When CaIrCoSi₂ (100) [I4̄m2, No. 119] (4.0 Å film) is calculated with HSEsol (remark: doubtful), the work function is 4.10 eV.
When a film with its surfaces parallel to the (001) planes of RuNiSi (about 10 Å thick (on the ordered crystal's own axes), with Co for the outermost Ni) is calculated with GGA-PBEsol, the work function is 4.65 eV.
When a film with its surfaces parallel to the (110) planes of PtCuAl (about 8 Å thick, with Ag for the outermost Cu) is calculated with HISS, the work function is 4.16 eV.
We ran r²SCAN on a film with its surfaces parallel to the (001) planes of EuCrO₃ (about 8 Å thick, with Se for the outermost O) and found that its work function is 6.03 eV.
When ZnInSn (110) [F4̄3m, No. 216] (18.6 Å film) is calculated with HISS, the work function is 4.21 eV.
We ran GGA-PBEsol on Ta₅Mo (101̄0) [P3̄m1, No. 164] (15.9 Å film) and found that its work function is 3.91 eV.
We ran HISS on a film with its surfaces parallel to the (100) planes of NiS₂ (about 9 Å thick, with Te for the outermost S) and found that its work function is 4.69 eV.
We ran DFT-LDA on NiAgCu₂ (112̄0) [R3̄m, No. 166] (7.9 Å film) and found that its work function is 4.28 eV.
When ScMoB₂ (010) [Amm2, No. 38] (9.7 Å film) is calculated with r²SCAN, the work function is 3.62 eV.
When Li₂PtAl (110) [F4̄3m, No. 216] (10.6 Å film) is calculated with HSE, the work function is 3.79 eV.
We ran HISS on SrMgGa₄ (112̄0) [P6̄m2, No. 187] (11.0 Å film) and found that its work function is 3.65 eV.
We ran GGA-PBEsol on CoNiCu₂ (112̄0) [P6̄m2, No. 187] (4.9 Å film) and found that its work function is 4.57 eV.